DFT results

compound  system  method  remark  Bader charge of the Al atom [e]  total Bader charge of the ligands [e]  outward displacement of the Al atom [Å]  length of the Al atom's shortest bond to the surface [Å]  number of the Al atom's remaining bonds to the surface
(11-20) surface of α-AlF3  top Al atom (originally bonded to 5 F) carrying 1 NH3, 1.39 nm² slab cell  r2SCAN+rVV10  -  2.63  0.06  0.16  1.84  4
surface-fluorinated α-Al2O3(0001), 10.2 F nm⁻²  top Al atom (originally bonded to 3 F and 3 O) carrying 3 Cl (the surface has 3 F fewer), rebuilt surface, 1.37 nm² simulation cell  r2SCAN+rVV10  a state may be metastable; the starting site has a lower form; the surface has many rebuilt forms, and lower ones may exist  2.54  -2.44  -0.03  1.83  3